Simulation summary

| crystal | space group | case | theory | Cauchy shear stress τ under 1.4% shear deformation [GPa] | Cauchy shear stress τ under 3.5% shear deformation [GPa] | Cauchy shear stress τ under 7% shear deformation [GPa] | Cauchy shear stress τ under 10.5% shear deformation [GPa] | Cauchy shear stress τ under 14% shear deformation [GPa] | Cauchy shear stress τ under 17.5% shear deformation [GPa] |
|---|---|---|---|---|---|---|---|---|---|
| Cu6Sn5 | C2/c | η′-phase structure, axes b < c < a, β = 98°, in shear on (100) along [010], other stresses relaxed | r²SCAN | 0.58 | 1.42 | 2.82 | 4.20 | 5.44 | 6.03 |